DFT results

LAK + Landauer transport gives Ta substituting for Ti at the (131) twin boundary in C54 TiSi2 (2.74 solute atoms per nm², with a the shortest axis and c the longest) (remark: the same calculation in r2SCAN missed its lab check on pure metals' clean boundaries; the solute hardly binds there; the solute's site lies off the boundary plane; may not be converged) a change in specific resistance relative to the clean grain boundary of 0.11 fΩ m², a RA product of 2.02 fΩ m², a ⟨R⟩, average electron reflection probability of 56.0 % and a Landauer–Büttiker conductance per unit area of 0.2765 ×10¹⁵ S/m². r2SCAN + Landauer transport predicts that the W-containing Σ = 17 (530)[001] symmetrical tilt boundary in BCC Mo (substituted for Mo, areal solute concentration 3.46 atoms/nm²) (remark: this method missed its lab check on pure metals' clean boundaries; the solute hardly binds there; the solute's site lies off the boundary plane; may not be converged) has a change in specific resistance relative to the clean grain boundary of -0.001 fΩ m², a RA product of 0.860 fΩ m², a ⟨R⟩, average electron reflection probability of 50.8 % and a Landauer–Büttiker conductance per unit area of 0.5904 ×10¹⁵ S/m². LAK + Landauer transport gives the Zn-containing symmetric tilt CSL boundary Σ13 (431)[-111] in fcc-Cu (substituted for Cu, areal solute concentration 1.02 atoms/nm²) (remark: the same calculation in r2SCAN missed its lab check on pure metals' clean boundaries; may not be converged) a change in specific resistance relative to the clean grain boundary of -0.008 fΩ m², a RA product of 0.138 fΩ m², a ⟨R⟩, average electron reflection probability of 13.7 % and a Landauer–Büttiker conductance per unit area of 0.9954 ×10¹⁵ S/m². PBEsol + Landauer transport gives NiAl (CsCl-type) Σ7(321)[-111] STGB with Mn substituted for Al (with 3.26 solute atoms per square nanometre) (remark: the same calculation in r2SCAN missed its lab check on pure metals' clean boundaries; the functionals differ widely on the added resistance; what a magnetic solute adds depends strongly on the functional; may not be converged) a change in specific resistance relative to the clean grain boundary of 0.075 fΩ m², a RA product of 0.784 fΩ m², a ⟨R⟩, average electron reflection probability of 45.2 % and a Landauer–Büttiker conductance per unit area of 0.5758 ×10¹⁵ S/m². LAK + Landauer transport gives Mg at the (10-13)[1-210] symmetric tilt grain boundary in hcp Ru (substituted for Ru, areal solute concentration 1.5 atoms/nm²) (remark: the same calculation in r2SCAN missed its lab check on pure metals' clean boundaries; may not be converged) a change in specific resistance relative to the clean grain boundary of 0.116 fΩ m², a RA product of 0.434 fΩ m², a ⟨R⟩, average electron reflection probability of 43.5 % and a Landauer–Büttiker conductance per unit area of 1.001 ×10¹⁵ S/m². LAK + Landauer transport gives the Sn-decorated Σ7(321)/[-111] STGB in fcc-Rh (substituted for Rh, areal solute concentration 3.7 atoms/nm²) (remark: the same calculation in r2SCAN missed its lab check on pure metals' clean boundaries; may not be converged) a change in specific resistance relative to the clean grain boundary of 0.112 fΩ m², a RA product of 0.607 fΩ m², a ⟨R⟩, average electron reflection probability of 58.5 % and a Landauer–Büttiker conductance per unit area of 0.9647 ×10¹⁵ S/m². r2SCAN + Landauer transport gives the P-doped Σ5 (310)[001] symmetric tilt grain boundary in bcc W (interstitial site, solute coverage 3.15 atoms/nm²) (remark: this method missed its lab check on pure metals' clean boundaries; the solute changed the boundary's structure; may not be converged) a change in specific resistance relative to the clean grain boundary of 0.040 fΩ m², a RA product of 1.17 fΩ m², a ⟨R⟩, average electron reflection probability of 50.5 % and a Landauer–Büttiker conductance per unit area of 0.4310 ×10¹⁵ S/m². r2SCAN + Landauer transport gives H at the Σ3(111)[1-10] coherent twin boundary in fcc Ir (interstitial site, solute coverage 3.12 atoms/nm²) (remark: this method missed its lab check on pure metals' clean boundaries; the solute hardly binds there; the solute's site lies off the boundary plane; may not be converged) a change in specific resistance relative to the clean grain boundary of 0.0132 fΩ m², a RA product of 0.111 fΩ m², a ⟨R⟩, average electron reflection probability of 17.4 % and a Landauer–Büttiker conductance per unit area of 1.564 ×10¹⁵ S/m². PBEsol + Landauer transport gives O solute at the Al Σ5(310)[001] STGB (fcc) (interstitial site, solute coverage 0.99 atoms/nm²) (remark: the same calculation in r2SCAN missed its lab check on pure metals' clean boundaries; may not be converged) a change in specific resistance relative to the clean grain boundary of 0.063 fΩ m², a RA product of 0.381 fΩ m², a ⟨R⟩, average electron reflection probability of 36.6 % and a Landauer–Büttiker conductance per unit area of 0.9606 ×10¹⁵ S/m². PBEsol + Landauer transport gives W substituted on the Al site at the Al3Sc (L1₂) Σ11 (113)[1-10] symmetric tilt boundary (with 1.81 solute atoms per square nanometre) (remark: the same calculation in r2SCAN missed its lab check on pure metals' clean boundaries; may not be converged) a change in specific resistance relative to the clean grain boundary of -0.14 fΩ m², a RA product of 1.57 fΩ m², a ⟨R⟩, average electron reflection probability of 47.4 % and a Landauer–Büttiker conductance per unit area of 0.3023 ×10¹⁵ S/m². PBEsol + Landauer transport predicts that RuAl (CsCl-type) Σ7(321)[-111] STGB with Ni substituted for Ru (with 1.0 solute atoms per square nanometre) (remark: the same calculation in r2SCAN missed its lab check on pure metals' clean boundaries; may not be converged) has a change in specific resistance relative to the clean grain boundary of -0.15 fΩ m², a RA product of 0.919 fΩ m², a ⟨R⟩, average electron reflection probability of 55.7 % and a Landauer–Büttiker conductance per unit area of 0.6057 ×10¹⁵ S/m². PBEsol + Landauer transport gives P replacing Si at the Σ = 9 (221)[1-10] symmetrical tilt grain boundary in C1 (fluorite) CoSi2 (with 2.36 solute atoms per square nanometre) (remark: the same calculation in r2SCAN missed its lab check on pure metals' clean boundaries; may not be converged) a change in specific resistance relative to the clean grain boundary of -0.1 fΩ m², a RA product of 1.79 fΩ m², a ⟨R⟩, average electron reflection probability of 59.5 % and a Landauer–Büttiker conductance per unit area of 0.3320 ×10¹⁵ S/m².